Calculated properties

We ran PBEsol on Y substituting for Ca (site 1 of 2) in Ca2WMoO8 (space group C2) (1 in 4) and found that its M_tot per cell is 0.999 μ_B and its largest local magnetic moment (spin contribution) is 0.317 μ_B.
We ran r²SCAN on Si substituting for Sb (next to 1 Al and 3 In) in In2Al3Sb2As3 (space group Cm) (1 in 6) (remark: doubtful: the moment doesn't fit the electron count, so bands are partly filled on this k-mesh) and found that its M_tot per cell is 0.556 μ_B and its largest local magnetic moment (spin contribution) is 0.061 μ_B.
When the neutral bromine vacancy (VBr) (site 2 of 3) in trigonal MgGe₂Br₆ (space group #164) (simulation box of 36 atoms) is calculated with LDA (remark: doubtful: the moment doesn't fit the electron count, so bands are partly filled on this k-mesh), the M_tot per cell is 0.778 μ_B and the largest local magnetic moment (spin contribution) is 0.214 μ_B.
We ran vdW-DF-cx on neutral interstitial fluorine (Fᵢ) in hexagonal ordered GaSe₀.₅S₀.₅ (space group #187) (simulation box of 32 atoms) (remark: doubtful) and found that its M_tot per cell is 0.148 μ_B and its largest local magnetic moment (spin contribution) is 0.023 μ_B.